When a top Hf atom (originally bonded to 5 F and 1 O) carrying 4 HCOO (the surface has 4 F fewer) on am-HfO2 with 6.7 F per nm² of surface (1.19 nm² cell) is calculated with r2SCAN+rVV10 (remark: a state may be metastable; one patch of a glass that a learned potential made; the surface is metastable, as it has a lower form), the atoms-in-molecules (AIM) Bader charge of Hf is 2.76 e, the combined Bader charge of the ligands is -2.90 e, the displacement of the Hf atom away from the surface is 0.45 Å, the length of the shortest bond between Hf and a surface atom is 1.92 Å and the remaining back-bond count of the Hf atom to the surface is 2.